LDA on PBEsol geometries gives a-Al3Ta (generated by melt quenching) (remark: a learned potential made the glass) a DOS at EF of 0.46 states/(eV atom) and an energy above the I4/mmm crystal of 0.283 eV/atom.

ωB97M-V//PBE0-D3(BJ) gives the gas-phase reaction CH3C(CH2)OH → CH2CCH2 + H2O (remark: this method missed its lab check on main-group barriers) an Eyring activation enthalpy at 298 K (single step) of 327.6 kJ mol⁻¹.

ωB97M(2)//PBE0-D3(BJ) predicts that the gas-phase reaction Ru(CO)4(NMe3) → Ru(CO)3(NMe3) + CO (remark: this method missed its lab check) has a bond strength as the dissociation enthalpy at T = 298 K of 118.4 kJ mol⁻¹.

r2SCAN+rVV10 predicts that the etch step *Ti + *NH2 + HCl(g) → *Ti-Cl + NH3(g) (HCl turning NH2 into NH3; once the site has reacted with 2 HCl) on clean TiN(100) slab (1.16 nm^2 surface supercell) has a ΔE_ZPE for the reaction, from isolated reactants to isolated products of 0.06 eV.

PBEsol on HSE06 geometries predicts that Se at the O position in zincite (zinc(II) oxide) (charge +1, spin 1/2, about C1 symmetry, nucleus: O with 4 Zn at 1.93 to 2.02 Å, 3.21 Å from the atom with the most spin) has an isotropic part of the ¹⁷O hyperfine tensor of -6.54 MHz, a ¹⁷O dipolar hyperfine coupling T (A∥ = a_iso + 2T) of -10.3 MHz, a ¹⁷O quadrupole coupling constant of -1.09 MHz and a spin density integrated over the atom's Voronoi cell of 0.065 electrons.

PBE0-D3(BJ)//ωB97X-D3(BJ) gives the product complex of the gas-phase reaction Hf(N(CH3)2)3Cp + Si(OH)(NH2)3 → Hf(OSi(NH2)3)(N(CH3)2)3 + CpH (singlet; second reactant: a molecular model of a silanol on nitride; surface modeled: silicon nitride) (remark: not checked against measurements) an enthalpy change from the free reactants at 298 K of -41.6 kJ mol⁻¹.

PBEsol on r2SCAN geometries gives substitutional Ru on the Rh sublattice at an anti-phase boundary on (110) in rhodium aluminide (RhAl) (space group Pm-3m) (displacement vector 1/2[1-11], after lateral displacement from the ideal structure) (remark: not checked against measurements) a segregation energy at the site closest to the fault plane (negative = bound) of 0.620 eV and a ΔE_seg (most favorable site near the fault, negative = segregation favored) of 0.144 eV.

r2SCAN predicts that wurtzite Al0.83Sc0.17N with Gd on 8.33% of the cation sites (stress-free, one quasi-random Al36Sc8Gd4N48 cell, uniform polarization reversal through the layered hexagonal structure) (remark: not checked against measurements) has a polarization switching barrier of 180.5 meV per formula unit and an end-point energy difference of the switching path (final minus initial) at fixed dopant arrangement of 3.8 meV per formula unit.

r2SCAN gives a Zn atom (neighbours O at 1.89, 1.95 and 1.99 Å; nearest metal Zn at 2.58 Å; 1.8 Å from the defect) with the most spin in its sphere at an O vacancy (charge +1; the missing O was bonded to 3 In and 2 Zn; nearest metals Zn at 1.8 Å, In at 2.2 Å, In at 2.4 Å, Zn at 2.5 Å and In at 2.7 Å) in amorphous In-Zn mixed oxide with a molar In-to-Zn ratio of 1:2 (remark: a learned potential made the glass; it may ionize in a larger cell; this form is never the stable one in HSE06) a s-like net spin within the atom's PAW radius of 0.046 electrons, an α minus β p-electron population in the atom's PAW sphere of 0.049 electrons and a d-projected spin population within the atomic PAW sphere of 0.001 electrons.

HSE06 predicts that P at the O position in monoclinic hafnium dioxide (3-fold Hf-coordinated O site, mean distance 2.08 Å, total magnetic moment 0 μB for q = +7 and 1 μB for q = +6) (remark: it has rearranged away from the named sites; one charge is never the lowest (negative U); an unsure charge correction; the host also self-traps holes; such barriers missed their lab check, and real ones can be far lower) has a classical hole-capture energy barrier from the crossing of the configuration-coordinate curves, initial charge +6 of 0.03 eV and a Marcus barrier for hole capture in charge state +6 of 0.11 eV.

PBEsol predicts that the Σ53 (720)[001] symmetric tilt grain boundary in diamond-cubic Si (remark: not checked against measurements) has a W_sep of 2.51 J m⁻².

transition-state theory on r2SCAN+rVV10 gives one Ar atom in amorphous SiO2 of low density (at one cell's bottleneck, in a ring of 8 Si and 8 O atoms, centred 2.36 Å from the nearest atom of the undisturbed glass, closest contact Ar to O 2.73 Å) (remark: not checked against measurements; the glass is a bond-switching model; uncertain by an order of magnitude or more; a real film may be far more permeable) a log10 permeability coefficient (mol m⁻¹ s⁻¹ Pa⁻¹) for that cell at 25 °C, dilute gas of -25.4, a log10 permeability coefficient (mol m⁻¹ s⁻¹ Pa⁻¹) for that cell at 200 °C, dilute gas of -21.2, a log10 permeability coefficient (mol m⁻¹ s⁻¹ Pa⁻¹) for that cell at 400 °C, dilute gas of -19.0 and a log10 permeability coefficient (mol m⁻¹ s⁻¹ Pa⁻¹) for that cell at 900 °C, dilute gas of -16.8.

HSE06 on r2SCAN geometries gives a 3C-SiC crystal (F-43m) with 1.5×10²¹ tin atoms per cubic centimeter incorporated on 3.12% of its silicon sites (non-SOC calculation, ordered array of neutral impurities, host at its undoped r2SCAN lattice constants) (remark: not checked against measurements) a free-carrier-to-dopant ratio n_free/N_dop (carriers in host bands) of 0.00, a theoretical EC − EV of the undoped host of 2.223 eV and a theoretical E_LUMO − E_HOMO of the doped cell over the sampled k-points of 2.218 eV.

DD-RSH-CAM predicts that interstitial F in ferroelectric LiTaO3 (space group R3c) (remark: a lower state may be missing; an unsure finite-size correction; the carriers may be the host's own; a charge may not be stable; the guest may have taken a host atom's site; this method missed its lab check) has a (+3/+5) CTL above the VBM of 1.35 eV and a (+3/+5) CTL below the CBM of 5.27 eV.

r2SCAN predicts that Cl solute atom at the Σ3 (112) symmetric tilt grain boundary about [1-10] in fcc Ir (Ir-site substitution, d = 0.4 Å from the GB plane, GB area per solute 0.72 nm²) (remark: this method missed its lab check) has an energy change on moving the solute from a substitutional site in bulk Ir to the segregation site of -1.40 eV.

HSE06 gives Zn on Al's site in wurtzite AlN (space group P63mc) (in its lowest form at each charge) (remark: not checked against measurements) a ΔE^f (q = +1, EF = Ev, hydrostatic, ΔV/V0 = -1.5%) of 92 meV, a ΔE^f (q = +1, EF = Ev, hydrostatic, ΔV/V0 = +1.5%) of -93 meV, an E_form(ε_biax = -2%) − E_form(ε_biax = 0), (001) plane, q = +1, EF = EV of 40 meV, a change in defect formation energy at -1% strain under uniaxial stress along [100] for charge state +1, most favorable orientation, Fermi level at the VBM of -25 meV and a change in defect formation energy at +1% strain under uniaxial stress along [100] for charge state +1, most favorable orientation, Fermi level at the VBM of -45 meV.